Computed values

## cesium thallium hydride CsTlH2 (space group #166)
revTPSS results
remark: doubtful: it includes the strain energy of another functional's geometry
formation enthalpy: 0.18 eV/atom

## Hf2NbCN2 (space group #71)
PBEsol results
formation enthalpy: -1.51 eV/atom

## sodium bromide (space group #194), started as P-62m
revPBE results
formation enthalpy: -1.66 eV/atom
experimental value: NaBr (cubic, Fm-3m): formation enthalpy = -361 kJ/mol (298 K)

## InNbP2I2 (space group #10)
vdW-DF-C09 results
formation enthalpy: -0.25 eV/atom

## gold aluminum iodide AuAlI4 (space group #166)
rVV10 results
formation enthalpy: -0.50 eV/atom

## TiNbRu4RhAl3 (space group #38)
PET-OMat-S (machine-learned potential) results
formation enthalpy: -0.69 eV/atom

## GdB3C3 (space group R3m)
PET-OMat-S (machine-learned potential) results
formation enthalpy: -0.12 eV/atom

## K4BiAsO5 (space group #38)
rev-vdW-DF2 results
formation enthalpy: -1.49 eV/atom

## B2 WMo
MACE-MPA-0 (machine-learned potential) results
formation enthalpy: 0.00 eV/atom

## tantalum niobium phosphide TaNb2P3 (space group #8), Cm order with 50% unlike pairs
PBE results
remark: doubtful: it includes the strain energy of another functional's geometry
formation enthalpy: -1.01 eV/atom

## scandium indium gallium oxide ScInGa2O6 (space group #164)
PBE results
remark: doubtful: it includes the strain energy of another functional's geometry
formation enthalpy: -2.16 eV/atom

## B1 silicon carbide
rev-vdW-DF2 results
formation enthalpy: 0.44 eV/atom
experimental value: SiC (phase not stated): formation enthalpy = -65 kJ/mol (298 K)

## In3I2Br (space group #187)
PBEsol results
remark: doubtful: it includes the strain energy of another functional's geometry
formation enthalpy: -0.55 eV/atom

## Hf3Zr2CN4 (space group Immm)
MACE-MPA-0 (machine-learned potential) results
formation enthalpy: -1.66 eV/atom

## molybdenum vanadium nitride Mo2VN3 (space group #174)
PET-OMat-S (machine-learned potential) results
formation enthalpy: -0.58 eV/atom

## calcium lead titanium oxide CaPbTi2O6 (space group #123)
MACE-MPA-0+D3(BJ) (machine-learned potential) results
formation enthalpy: -2.91 eV/atom

## HfWCN (space group R3m)
MACE-MPA-0 (machine-learned potential) results
formation enthalpy: -0.79 eV/atom

## tantalum niobium carbide TaNbC2 (space group #156)
PET-OMat-S (machine-learned potential) results
formation enthalpy: -0.58 eV/atom

## scandium oxide (space group #164)
PBEsol results
formation enthalpy: -3.55 eV/atom
experimental value: Sc2O3 (cubic, Ia-3): formation enthalpy = -1908 kJ/mol, or -3.955 eV/atom (298 K)

## ScTi3N4 (space group Pm-3m)
PBE results
formation enthalpy: -1.76 eV/atom

## molybdenum rhenium telluride MoReTe4 (space group #8)
LDA results
remark: doubtful: it includes the strain energy of another functional's geometry
formation enthalpy: -0.01 eV/atom

## Mn5Co4Ni (space group P4/mmm)
MACE-MPA-0 (machine-learned potential) results
formation enthalpy: -0.06 eV/atom

## magnesium zinc oxide MgZn6O7 (space group #160)
rev-vdW-DF2 results
remark: doubtful: it includes the strain energy of another functional's geometry
formation enthalpy: -1.76 eV/atom

## CuBi2ScSe5 (space group P3m1)
PET-OMAD-S (machine-learned potential) results
remark: doubtful: it includes the strain energy of another functional's geometry
formation enthalpy: -0.64 eV/atom

## ZnSnO3 (space group P2/c)
MACE-MPA-0 (machine-learned potential) results
formation enthalpy: -1.54 eV/atom

## cadmium zinc telluride CdZnTe2 (space group #115)
LDA results
formation enthalpy: -0.25 eV/atom

## In2GaPSb2 (space group #156)
PBEsol+D3(BJ) results
formation enthalpy: -0.03 eV/atom

## Pb7S4Se3 (space group R-3m), R-3m order with 29% unlike pairs
PBE results
formation enthalpy: -0.56 eV/atom

## PbSnSe2Te (space group R3m)
LDA results
remark: doubtful: it includes the strain energy of another functional's geometry
formation enthalpy: -0.29 eV/atom

## Ge2SiN4 (space group #9)
PBE results
remark: doubtful: it includes the strain energy of another functional's geometry
formation enthalpy: -0.24 eV/atom

## sodium lanthanum tin oxide NaLaSn2O6 (space group #121)
PBEsol results
formation enthalpy: -2.20 eV/atom

## GaC6 (space group P6/mmm)
PBE results
formation enthalpy: 0.11 eV/atom